[DFT-HSE06] monoclinic HfO2, Co_Hf defect, charge -1, spin 2, about C1 symmetry, nucleus: O with 3 Hf at 2.12 to 2.22 Å and 1 Co at 2.17 Å, 2.17 Å from the atom with the most spin: smallest-magnitude principal value of the ¹⁷O hyperfine tensor = -5.65 MHz, oxygen-17 hyperfine interaction tensor eigenvalue with the middle absolute value = -6.63 MHz, ¹⁷O principal hyperfine coupling constant (largest in magnitude) = -17.2 MHz, core-polarization contribution to the ¹⁷O isotropic hyperfine coupling constant = 2.95 MHz
[DFT-HSE06] quartz (O2Si) in #154, nearest-neighbor B_Si–C_Si pair, charge 0, spin 1/2, about C1 symmetry, nucleus: O with 1 Si at 1.66 Å, with the most spin: smallest-magnitude principal value of the ¹⁷O hyperfine tensor = 97.8 MHz, oxygen-17 hyperfine interaction tensor eigenvalue with the middle absolute value = 99.4 MHz, ¹⁷O principal hyperfine coupling constant (largest in magnitude) = -309 MHz, core-polarization contribution to the ¹⁷O isotropic hyperfine coupling constant = 113 MHz
[DFT-HSE06] theta-Al2O3, N_O defect, charge 0, spin 1/2, on the O site with 3 Al at a mean 1.79 Å, about Cs symmetry, nucleus: O with 3 Al at 1.75 to 1.88 Å, 2.76 Å from the atom with the most spin, mean of 2 alike: smallest-magnitude principal value of the ¹⁷O hyperfine tensor = 0.56 MHz, oxygen-17 hyperfine interaction tensor eigenvalue with the middle absolute value = 0.60 MHz, ¹⁷O principal hyperfine coupling constant (largest in magnitude) = -6.36 MHz, core-polarization contribution to the ¹⁷O isotropic hyperfine coupling constant = 1.60 MHz